Simulation summary

transition-state theory on rev-vdW-DF2//r2SCAN+rVV10 run on hydroxylated monoclinic HfO2(-111) slab with a terminal OH density of 2.3 nm⁻² and a bridging OH density of 2.3 nm⁻², reaction [C6H6N]* + HfCl4 → Cl* + [C6H6N]HfCl3 at a full inhibitor layer of aniline (bound by aniline + OH* → C6H6N* + H2O; 4.6 per nm²), less one molecule per cell,, 1.31 nm² slab cell, gas phase at 10 Pa (remark: not checked against measurements; from a constrained structure, not a true saddle; the top may be a constrained point on the way into the layer; with estimated vibrations) finished: base-10 logarithm of the per-site net rate in s⁻¹ at 150 °C, assuming no competing reactions = -3.6, base-10 logarithm of the per-site net rate in s⁻¹ at 250 °C, assuming no competing reactions = -3.2, base-10 logarithm of the per-site net rate in s⁻¹ at 350 °C, assuming no competing reactions = -2.9
transition-state theory on r2SCAN+rVV10 run on (2×1)-O/W(110) with 1/2 ML of O at 3-fold sites, tetrakis(dimethylamido)hafnium adsorbed on a full inhibitor layer of (dimethylamino)trimethylsilane (bound by SiMe3(NMe2) → SiC3H9* + C2H6N*; 1.2 per nm²), supercell area of 1.70 nm² (remark: not checked against measurements; with estimated vibrations) finished: Arrhenius E_des for intact molecular desorption at 250 °C = 0.80 eV, log10(ν_des / s⁻¹) for desorption of the intact molecule at 250 °C = 19.1, log10 k_des (k_des in s⁻¹) for desorption of the intact molecule at 150 °C = 9.6, log10 k_des (k_des in s⁻¹) for desorption of the intact molecule at 250 °C = 11.4, log10 k_des (k_des in s⁻¹) for desorption of the intact molecule at 350 °C = 12.6
transition-state theory on r2SCAN+rVV10 run on amorphous SiO2 with 4.1 OH per nm², bis(N,N'-diisopropylacetamidinato)cobalt adsorbed, 1.45 nm² cell, gas at 10 Pa (remark: not checked against measurements; one patch of a glass that a learned potential made; the slab has a lower form) finished: log10 of the equilibrium fractional coverage by the intact molecule at 250 °C, ignoring reactions = -3.4
transition-state theory on rev-vdW-DF2//r2SCAN+rVV10 run on clean (111) facet of Cu, reaction [C6H6N]* + NiCp2 → C5H5* + [C6H6N]Ni(C5H5) (NiCp2 = bis(cyclopentadienyl)nickel) at a full inhibitor layer of aniline (bound by aniline → C6H6N* + ½ H2; 5.4 per nm²), less one molecule per cell,, 1.48 nm² slab cell, gas phase at 10 Pa (remark: not checked against measurements; a higher saddle may lie on the way; a lower path may exist; an inhibitor lifts off the surface, over an unknown barrier; from a constrained structure, not a true saddle; with estimated vibrations) finished: base-10 logarithm of the per-site net rate in s⁻¹ at 150 °C, assuming no competing reactions = -33.6, base-10 logarithm of the per-site net rate in s⁻¹ at 250 °C, assuming no competing reactions = -27.1, base-10 logarithm of the per-site net rate in s⁻¹ at 350 °C, assuming no competing reactions = -22.7
transition-state theory on optB88-vdW//r2SCAN+rVV10 run on clean (0001) facet of Ru, TiI4 adsorbed on a full inhibitor layer of butanethiol (bound by BuSH → C4H9S* + ½ H2; 5.7 per nm²), 1.57 nm² slab cell, gas phase at 10 Pa (remark: not checked against measurements; with estimated vibrations) finished: log10 of the equilibrium fractional coverage by the intact molecule at 400 °C, ignoring reactions = -7.8
transition-state theory on r2SCAN+rVV10 run on bare (100) face of TiN, (ethylcyclopentadienyl)(pyrrolyl)ruthenium adsorbed on a full inhibitor layer of acetylacetone (enol) (bound by Hacac → C5H7O2* + ½ H2; 3.4 per nm²), 1.78 nm² slab cell, gas phase at 10 Pa (remark: not checked against measurements; its electronic state is in doubt; with estimated vibrations) finished: log10 of the equilibrium fractional coverage by the intact molecule at 250 °C, ignoring reactions = -9.3